crystal; space group; theory; result
Hf4Al11Si; Pmmm; r2SCAN; "elastic stiffness constant C44 87.5 GPa; elastic stiffness constant C55 86.9 GPa; elastic stiffness constant C66 105 GPa"
Tl4PaU3O12; Im-3m; r²SCAN+U; "m*_DOS (electrons) 8.2 mₑ; conduction band effective density of states Nc at 300 K 5.9e+20 cm^-3; energy offset of the next same-spin conduction band 0.00 eV; mh 38 mₑ; density of states effective mass of holes 20 mₑ; VB effective density of states at 300 K 2.3e+21 cm^-3"